Calculated properties

Crystal, System, Method, Remark, Result
N₂O* → N₂* + O* on Mo(110) precovered with 4.5 N(CH₃)₂/nm², 1.12 nm² cell, harmonic transition-state theory on r²SCAN+rVV10//rev-vdW-DF2, "the same calculation in rev-vdW-DF2 missed its lab check on clean surfaces' barriers; the barrier may be far too high, as the path may not begin at the reactant's lowest pose; the barrier may be far too high, as the top wasn't joined to the reactant; any barrier to entering the layer is left out; no saddle, as the path falls straight to the products", "log10 of the reactive sticking coefficient at 300 °C, neglecting site blocking by the layer 0.0"
"WO₂Cl₂(ads) → WO₂Cl(ads) + Cl(ads) on WSi₂(112) (tetragonal, Si termination, W precoverage 18.5 nm⁻²)", 1.24 nm² cell, harmonic transition-state theory on r²SCAN+rVV10//rev-vdW-DF2, "the same calculation in rev-vdW-DF2 missed its lab check on clean surfaces' barriers; the surface itself rearranges; the layer is metastable; may be too fast, as any rise to the separated fragments isn't counted", "log10 γ at 300 °C, γ = reaction probability per gas-surface collision 0.0"